crystal  symmetry  system  method  result
monoclinic In6N2AsPSb2  Cm  -  DFT (PBEsol)  density of electronic states g(E) within roughly 0.4 eV on either side of the Fermi level 0.191 states/eV per atom; maximum phonon frequency at Γ (simulation cell) 482.5 cm⁻¹; mixing energy relative to In3NAsSb and In3NPSb in the P3m1 structure 0.194 meV per atom
tetragonal Sc2CrPt9  P4/mmm  neutral B interstitial, 24-atom host supercell  r²SCAN+rVV10  density of electronic states g(E) within roughly 0.4 eV on either side of the Fermi level 0.657 states/eV per atom; spin polarization P close to the Fermi level 33.01 %; total spin magnetic moment of the cell 6.249 μB; largest local spin magnetic moment μ_spin 3.451 μB